First-principles data

With r2SCAN with half a core hole, we obtain for an O atom (neighbours Ga at 1.96 Å (which has 4 O), In at 2.09 Å (5 O), In at 2.17 Å (5 O), Zn at 2.25 Å (5 O); 1.8 Å from the defect) at an O vacancy (charge +2; the missing O was bonded to 2 In and 1 Ga; nearest metals In at 2.0 Å, Ga at 2.1 Å, Ga at 2.5 Å, In at 2.7 Å and Ga at 3.3 Å) in InGaZnO4 (amorphous, quench rate = 3 K/ps) (remark: such values missed their lab check; a learned potential made the glass) a shift in the O K-edge absorption threshold with respect to the same atom without the defect of 0.45 eV and an O K-edge XAS centroid shift vs. the same atom in the defect-free structure of -0.49 eV. With LAK on r2SCAN geometries, we obtain for an O atom (bonded to 4 Zn; 2.98 Å from the defect) at an O vacancy (charge +2; the missing O was bonded to 4 Zn; nearest metals Zn at 2.0 Å, Zn at 2.4 Å, Zn at 2.8 Å, Zn at 2.8 Å and Zn at 3.1 Å) in amorphous In-Zn oxide (In:Zn = 1:2) (remark: such values missed their lab check; a learned potential made the glass; includes a lasting rearrangement of the glass) a ¹⁷O quadrupole coupling C_Q (eQV_zz/h) of 1.84 MHz. Calculations on an Ir(Ga) center in Ga3AlP4 in P-43m (an ordered alloy) with DD-RSH-CAM yield a d_NN(Ir–P) at q = -1 of 2.31 Å, a Δr(Ir) from the lattice site, q = -1 of 0.00 Å, a d_NN(Ir–P) at q = -2 of 2.28 Å and a Δr(Ir) from the lattice site, q = -2 of 0.19 Å. With HSE06 (partly with r2SCAN force constants) + T-matrix and Boltzmann transport, we obtain for Ba on Ga's site in beta-Ga2O3 in C2/m (tetrahedral Ga site, charge -1, no free-carrier scattering, 1e20 defects/cm³) (remark: the same calculation in r2SCAN missed its lab check on dopants that give free carriers; the longest shear waves are probably too slow) a ⟨τ_ph-def⁻¹⟩ at 1 THz (mass difference only) of 0.081 ns⁻¹. Calculations on gaseous ICl3 (name: iodine trichloride) with binary-encounter-Bethe (BEB) theory on G0W0 levels//ωB97X-D3(BJ) (remark: not checked against measurements) yield a Maxwellian electron-impact ionization rate coefficient at T_e = 2 eV of 3.8e-16 m³/s, a Maxwellian electron-impact ionization rate coefficient at T_e = 3 eV of 3.4e-15 m³/s, a Maxwellian electron-impact ionization rate coefficient at T_e = 5 eV of 2.3e-14 m³/s and a Maxwellian electron-impact ionization rate coefficient at T_e = 10 eV of 1.2e-13 m³/s. With optB88-vdW//rev-vdW-DF2, we obtain for the decomposition of chemisorbed or physisorbed HfHNF to surface-bound HfHN and F on Hf/N-terminated HfN(100) (remark: this method puts whole depositions too far uphill) a ΔE_rxn (species adsorbed separately) of 0.47 eV. With r2SCAN+rVV10, we obtain for a wurtzite Al0.67Sc0.33N(0001) thin-film capacitor with its top and bottom W(110) electrodes shorted together (8 cation planes thick, ordered alloy with zigzag chains of the rarer cation, bcc W strained to fit the film, abrupt single-domain model, with 1/3 N added for each outermost cation at its top interface, polarized away from the top interface, at the interface that the polarization points toward) (remark: not checked against measurements) a surface density of contacts between the film's Sc and the electrode's W of 16.9 per nm², a shortest distance from a film scandium atom to an electrode tungsten atom of 2.80 Å and an average contact length d_avg from scandium in the film to tungsten in the electrode of 3.49 Å. Calculations on wurtzite Al0.75Sc0.25N with Si on 6.25% of the cation sites and compensating vacancies on 2.08% of the cation sites ((0001) film at -3% biaxial strain, one quasi-random Al32Sc12Si3N48 cell, uniform polarization reversal through the layered hexagonal structure) with GGA-PBEsol (remark: the same calculation in r2SCAN+rVV10 missed its lab check; real films switch at far lower fields) yield an intrinsic coercive field from the maximum slope of the switching path, forward of 36.1 MV/cm and a backward intrinsic coercive field (maximum-slope estimate from the switching path) of 36.7 MV/cm.